Calculated properties

Task: estimate the r²SCAN result for F6SbTl (R-3).
Answer: formation energy from the elements -2.5 eV/atom

Task: estimate the r²SCAN result for GaNi2Ru (P4/mmm) (remark: doubtful).
Answer: formation energy from the elements -0.1 eV/atom

Q: What does r²SCAN give for NbSTe (Cm) (remark: doubtful: it includes the strain energy of another functional's geometry)?
A: The formation energy from the elements is -0.9 eV/atom.

Q: What does RPA@r2SCAN give for Y2CI2 (P-3m1)?
A: The formation energy from the elements is -1.4 eV/atom.

Q: What does optPBE-vdW give for AgAuGa2Se4 (Aem2) (remark: doubtful: it includes the strain energy of another functional's geometry)?
A: The formation energy from the elements is -0.3 eV/atom.

Task: estimate the PBEsol result for Nb4W2Si3Ge (Immm).
Answer: formation energy from the elements -0.5 eV/atom

Q: What does PET-OMat-S (machine-learned potential) give for MgTiCuGa (Pmmm)?
A: The formation energy from the elements is -0.2 eV/atom.

Q: What does r²SCAN give for AgHf2N3 (P-3m1)?
A: The formation energy from the elements is -1.3 eV/atom.

Task: estimate the r²SCAN result for HfO8Ti2V (C222).
Answer: formation energy from the elements -3.3 eV/atom

Task: estimate the r2SCAN+D3(BJ) result for C14H4Se12 (P-1).
Answer: formation energy from the elements 0.5 eV/atom

Q: What does r²SCAN give for AlCuF6 (P3)?
A: The formation energy from the elements is -2.7 eV/atom.

Q: What does r²SCAN give for RuNiGe2Si2 (R-3m)?
A: The formation energy from the elements is -0.2 eV/atom.